DFT results

HSE06 run on monoclinic HfO2 (P21/c), N on O's site next to Nb on Hf's site, charge -1, spin 1/2, on the O site with 4 Hf at a mean 2.20 Å, about C1 symmetry, nucleus: Nb with 6 O at 2.05 to 2.26 Å and 1 N at 2.12 Å, part of the defect and with the most spin (remark: not checked against measurements) finished: quadrupole coupling eQVzz/h of ⁹³Nb = -126 MHz, field-gradient asymmetry η = 0.46